{"compound": "VAl5", "space_group": "P6322", "method": "PBEsol", "polycrystalline transverse sound velocity [km/s]": 4.500, "θD from elastic constants [K]": 602.0}
{"compound": "Ag2HgSeI2", "space_group": "Cmc21, orthorhombic", "method": "PBEsol", "polycrystalline transverse sound velocity [km/s]": 1.021, "θD from elastic constants [K]": 108.8}